DFT results

harmonic transition-state theory on optB88-vdW//rev-vdW-DF2 gives Ir(100): cyclo[CH2CH2CH2CH2CH]* → cyclo[CH2CH2CH2CHCH]* + H* (remark: the same calculation in rev-vdW-DF2 missed its lab check on barriers) a decadic logarithm of the forward rate coefficient in s⁻¹ at 200 °C of 10.6, a decadic logarithm of the forward rate coefficient in s⁻¹ at 300 °C of 11.0, a decadic logarithm of the forward rate coefficient in s⁻¹ at 400 °C of 11.3 and a log10 of the reverse rate constant in s⁻¹ at 300 °C, per site at unit coverages of 5.1. harmonic transition-state theory on r2SCAN+rVV10//rev-vdW-DF2 predicts that the elementary step cyclo[C(CH2)CHCHCHCH]* + O* -> cyclo[C(CH)CHCHCHCH]* + OH* on the Rh(100) surface (remark: the same calculation in rev-vdW-DF2 missed its lab check on barriers) has a log10 of the forward rate coefficient in s⁻¹ per surface site at 200 °C, for unit coverages of the reactants of -1.7, a log10 of the forward rate coefficient in s⁻¹ per surface site at 300 °C, for unit coverages of the reactants of 0.8, a log10 of the forward rate coefficient in s⁻¹ per surface site at 400 °C, for unit coverages of the reactants of 2.6 and a log10 of the reverse rate constant in s⁻¹ at 300 °C, per site at unit coverages of 3.1. harmonic transition-state theory on rev-vdW-DF2 gives MoO2Cl2* → MoO2Cl* + Cl* on Mo(321) precovered with 7.2 CO/nm² (1.11 nm² cell) (remark: this method missed its lab check on clean surfaces' barriers; the layer rearranges into a higher form than its reference, and a lower one may exist; it may split as it lands; the barrier may be too high, as the path starts above the reactants' lowest state; the surface itself rearranges; may be too fast, as any rise to the separated fragments isn't counted) a decadic logarithm of the forward rate coefficient in s⁻¹ at 200 °C of 6.7, a decadic logarithm of the forward rate coefficient in s⁻¹ at 300 °C of 7.8 and a decadic logarithm of the forward rate coefficient in s⁻¹ at 400 °C of 8.6. harmonic transition-state theory on optB88-vdW//rev-vdW-DF2 gives the reaction Ru(EtCp)(dmpd)* → Ru(CH3C(CH)CHC(CH2)CH3)(EtCp)* + H* on Ru(10-15) precovered with 5.9 CO per nm² (1.69 nm² cell, dmpd: 2,4-dimethylpentadienyl) (remark: the same calculation in rev-vdW-DF2 missed its lab check on clean surfaces' barriers; the barrier may be too high, as the path starts above the reactants' lowest state; may be too fast, as any rise to the separated fragments isn't counted) a decadic logarithm of the forward rate coefficient in s⁻¹ at 200 °C of 12.2, a decadic logarithm of the forward rate coefficient in s⁻¹ at 300 °C of 12.6 and a decadic logarithm of the forward rate coefficient in s⁻¹ at 400 °C of 12.9.